r2SCAN run on diamond-cubic germanium in Fd-3m, point defect Bi_Ge, at the measured lattice, charge +1, atom: Ge with 3 Ge at 2.44 Å and 1 Bi at 2.68 Å, 2.7 Å from the defect finished: Bader charge of Ge (ground state) = -0.01 e, change in the Bader charge of Ge (from the perfect crystal) = -0.01 e
ωB97M-V//ωB97X-D3(BJ) run on gaseous Zr(NMe2)4, name: tetrakis(dimethylamido)zirconium (TDMAZ) (remark: not checked against measurements; the ion is at best metastable) finished: adiabatic electron affinity = -0.39 eV, anion vertical detachment energy = 0.23 eV
HSE06 run on B1 magnesium oxide, Ni_i diffusion, path: the lowest for long-range travel, charge 0 (remark: not checked against measurements) finished: migration barrier = 0.57 eV, migration volume (positive if pressure raises the barrier) = -0.9 Å³, slope of the migration barrier with tensile biaxial strain in the (001) plane (minimum over orientations) = -27 meV/%, slope of the migration barrier with tensile biaxial strain in the (001) plane (maximum over orientations) = 94 meV/%, slope of the migration barrier with tensile strain under uniaxial stress along [110] (minimum over orientations) = -32 meV/%, slope of the migration barrier with tensile strain under uniaxial stress along [110] (maximum over orientations) = 70 meV/%
RPBE ΔSCF on r2SCAN+rVV10 geometries run on clean NiAl(110), C atom (bonded to O and 2 C, and to Ni of the surface) of intact adsorbed acetone, coverage 1.08 per nm² (remark: not checked against measurements) finished: core-level C 1s binding-energy shift (relative to C bonded to O and 2 C in gaseous acetone, after adding the adsorbate-free surface's work function) = -4.02 eV
PBEsol run on Mo3Si in Pm-3n, Pt on Mo's site (remark: not checked against measurements) finished: formation energy relative to that of Pt's most stable site (extreme Mo-rich limit, where a native defect costs no energy) = 2.88 eV, formation energy relative to that of Pt's most stable site (extreme Si-rich limit, where a native defect costs no energy) = 0.00 eV, formation energy relative to that of Pt's most stable site (chemical potentials midway between their two extremes) = 1.02 eV
PBEsol + Boltzmann transport with a constant mean free path run on Pd2Al in Pnma, r2SCAN structure, axes b < a < c (remark: the same calculation in r2SCAN missed its lab check; the mean Hall coefficient's sign depends on the scattering that is assumed) finished: ordinary weak-field Hall coefficient at 295 K (negative if electron-like) (field along a) = 0.778 ×10⁻¹⁰ m³/C, ordinary weak-field Hall coefficient at 295 K (negative if electron-like) (field along b) = -1.18 ×10⁻¹⁰ m³/C, ordinary weak-field Hall coefficient at 295 K (negative if electron-like) (field along c) = -0.136 ×10⁻¹⁰ m³/C, ordinary weak-field Hall coefficient at 295 K (negative if electron-like) (averaged over directions) = -0.180 ×10⁻¹⁰ m³/C
transition-state theory on r2SCAN+rVV10 run on hydrogenated a-C containing 36 atom % H (C96H54 supercell), reaction C=C + H2O → C(OH)-CH of one molecule with one C=C bond, at one 1.33 Å bond picked as typical, with the attacked C bonded to 3 C, and the double bond's other C to 3 C at angles of 108° and 125° to the bond (remark: not checked against measurements; the glass is a bond-switching model; may be several orders of magnitude too high; the highest of 2 saddles; no tunnelling or back reaction) finished: log10 of the rate constant in s⁻¹ (once the molecule is beside the bond, 25 °C) = -33.6, log10 of the rate per bond in s⁻¹ (in equilibrium with the gas at 1 bar, 25 °C) = -38.7
HSE06 on r2SCAN+rVV10 geometries run on free-standing HfO2 slab (parent phase: polar orthorhombic Pca21, orientation: (100), cation layers: 6), polar axis c, with 1 H2O taken up on each face per 25 Å² cell (remark: not checked against measurements; sensitive to the arrangement of H; the k-mesh can miss a band edge) finished: electron affinity (from the bulk band edge, mean of both faces) = 1.83 eV
HSE06 on r2SCAN geometries run on amorphous mixed oxide of indium, gallium and zinc in the atomic proportions 1:1:2, O atom (bonded to 2 Ga and 1 Zn at 1.89 to 2.03 Å), defect-free, quenched sample 5 (remark: such values missed their lab check; a learned potential made the glass) finished: quadrupole coupling C_Q of ¹⁷O = 5.00 MHz
r2SCAN+rVV10 run on halite-type ZnO with cadmium replacing 41.7% of the host cations, stress-free, one quasi-random Zn28Cd20O48 cell finished: effective coordination number of Zn = 5.5, mean bond length of Zn = 2.140 Å, effective coordination number of Cd = 5.8, mean bond length of Cd = 2.297 Å, effective coordination number of O = 5.4, mean bond length of O = 2.193 Å
r2SCAN with HSE06 band edges + a polaron self-interaction correction run on zircon (ZrSiO4), point defect Al_Si (remark: this method missed its lab check on levels) finished: zero phonon line (electron capture at charge 0) = 5.42 eV, relaxation energy (electron capture at charge 0) = 1.14 eV, mean phonon energy (electron capture at charge 0) = 63 meV, lower bound on the Huang Rhys factor (electron capture at charge 0) = 18.1, classical barrier to nonradiative capture (electron capture at charge 0) = 4.04 eV, emission width at 300 K (electron capture at charge 0) = 0.69 eV
r2SCAN+rVV10 run on Si0.5Ge0.5(100)-(2×1), with one H on each dimer atom, etch step H(g) → H (on the site's own Si), with the surface's Ge-Si parted (the first reaction of H• near the Si-Ge dimer bond of (*Ge)2(*GeH)SiH), at a site where one Si atom starts bonded to H at 1.49, Ge at 2.38, Ge at 2.39, Ge at 2.44 Å, 1.22 nm² cell (remark: not checked against measurements; one random arrangement of the alloy) finished: reaction energy (from the separated reactants to the product) = -1.21 eV
unimolecular rate theory on CCSD(T)//PBE0-D3(BJ) run on gaseous Ru(CH2CHCH2)2(cod), 10 Pa in 100 Pa of N2, cod: 1,5-cyclooctadiene (remark: the same calculation in ωB97M-V missed its lab check on main-group rates; faster routes may be missing) finished: log10 of an upper bound on the total one-step unimolecular decomposition rate in s⁻¹ (100 °C) = -13.2, log10 of an upper bound on the total one-step unimolecular decomposition rate in s⁻¹ (200 °C) = -6.0, log10 of an upper bound on the total one-step unimolecular decomposition rate in s⁻¹ (300 °C) = -1.3, log10 of an upper bound on the total one-step unimolecular decomposition rate in s⁻¹ (400 °C) = 2.0, temperature at which an upper bound on the total one-step unimolecular decomposition rate reaches 0.01 s⁻¹ = 285 °C
HSE06 on r2SCAN geometries run on low-density a-InGaZnO4 (ρ = 5.24 g/cm³), O atom (bonded to 2 In and 1 Zn; 3.60 Å from the defect) at an O vacancy (charge 0; the missing O was bonded to 2 In and 2 Zn; nearest metals In at 1.7 Å, Zn at 1.9 Å, In at 2.1 Å, Zn at 2.1 Å and Ga at 3.4 Å) (remark: such values missed their lab check; a learned potential made the glass) finished: quadrupole coupling C_Q of ¹⁷O = 5.10 MHz
scalar-relativistic LDA run on an isolated pair of neutral P and W atoms, lowest electronic state found, head-on collision, by centre-of-mass energy (remark: not checked against measurements; lacks spin-orbit coupling, which matters here) finished: distance of closest approach (at 1 eV) = 1.627 Å, distance of closest approach (at 3 eV) = 1.580 Å, distance of closest approach (at 10 eV) = 1.467 Å, distance of closest approach (at 30 eV) = 1.285 Å, distance of closest approach (at 100 eV) = 1.033 Å, distance of closest approach (at 300 eV) = 0.803 Å
HISS + transition-state theory with a kT/h prefactor run on C dangling bond (backed by three Si, a C adatom over a second-layer C) near the interface of nitrided SiO2 on the polar faces of 4H-SiC, 0.5 Å into the amorphous SiO2 from interface 1, the Si face, (0001), of 4H-SiC against nitrided SiO2, total charge +1, reaction: C-H + H in a bond of the channel → bare C + H2 (remark: one path at one site in one model; the bonds that change differ from those named; an end point may not be fully relaxed; more than one step, with one saddle converged; the same calculation in HSE06 missed its lab check) finished: log10 of the zero-point-corrected forward rate per second (at 125 °C) = -4.3, log10 of the zero-point-corrected forward rate per second (at 400 °C) = 2.9
PBE0-D3(BJ)/SMD//B3LYP-D4 run on the aqueous cleavage of the Hf-O bond of Hf(OH)3-OHf(OH)3 (a cluster model of HfO2) by acetic acid, 3 further explicit waters, etchant at 1 mol/L, a path on which the metal first binds the new group (remark: this method missed its lab check; includes the metal's uptake of water; the metal may hold too few waters; forms with a further bridge, which can be much lower, were left out) finished: Gibbs energy of the reactant complex relative to the separated reactants (25 °C) = -68.5 kJ/mol, Gibbs energy of the first transition state relative to the separated reactants (Hf-O forms, 25 °C) = -51.2 kJ/mol, Gibbs energy of the first intermediate relative to the separated reactants (with the bond whole and a new group other than water on the metal, 25 °C) = -111.1 kJ/mol, Gibbs energy of the second intermediate relative to the separated reactants (with the bond whole and a new group other than water on the metal, 25 °C) = -73.1 kJ/mol, Gibbs energy of the third transition state relative to the separated reactants (Hf-O breaks, 25 °C) = -63.5 kJ/mol, Gibbs energy of the product complex relative to the separated reactants (25 °C) = -72.9 kJ/mol
HSE06 run on cubic gallium phosphide, point defect N_i, in the lowest form on its migration path (remark: not checked against measurements) finished: lowest principal value of the elastic dipole (positive if it expands the crystal) (charge -1, Fermi level at the valence band top) = 0.7 eV, middle principal value of the elastic dipole (positive if it expands the crystal) (charge -1, Fermi level at the valence band top) = 3.9 eV, highest principal value of the elastic dipole (positive if it expands the crystal) (charge -1, Fermi level at the valence band top) = 11.7 eV
RPBE-D3//r2SCAN+rVV10 run on O3 on non-crystalline SiO2 with 4.1 F per nm², coverage 0.69 per nm², intact (remark: not checked against measurements; one small patch, and a learned potential made the glass; the surface is metastable, as it has a lower form) finished: adsorption energy (negative if bound) = -0.20 eV
r2SCAN-D4//ωB97X-D3(BJ) run on gas-phase DEA reaction e⁻ + OsCl → Os + Cl⁻ (remark: not checked against measurements; includes a large, rough spin-orbit shift) finished: thermochemical threshold energy at 0 K = 0.39 eV
r2SCAN+rVV10 run on rebonded SB steps on clean Si(001)-(2×1), reaction BH3(g) → BH2* + H* (dissociative adsorption) at the two atoms of the upper terrace's last dimer (bare Si and bare Si), 4.73 nm² cell (remark: not checked against measurements; the steps were kept buckled, though a level form with spins is lower in some methods) finished: adsorption energy before reaction (negative if bound) = -2.12 eV, reaction energy (from the separated reactants to the product) = -2.05 eV
ωB97M-V//ωB97X-D3(BJ) run on gaseous HfEt(NMe2)3, name: tris(dimethylamido)(ethyl)hafnium finished: change in the cation's energy on relaxing from the neutral's geometry (the cation is rearranged) = -0.76 eV
r2SCAN+rVV10 run on clean tungsten (110) surface, reaction C7H5O* + H2O → benzaldehyde + OH* at a full inhibitor layer of benzaldehyde (bound by benzaldehyde → C7H5O* + ½ H2; 2.0 per nm²), 1.48 nm² cell finished: zero-point correction to the transition-state energy (relative to the separated reactants) = -0.05 eV
ωB97M-V//ωB97X-D3(BJ) run on electron-impact fragmentation of TiCl2(OH)2 gas into the positive ion TiCl2(OH)⁺ and the negative ion OH⁻ (remark: not checked against measurements) finished: thermochemical threshold energy at 0 K = 11.18 eV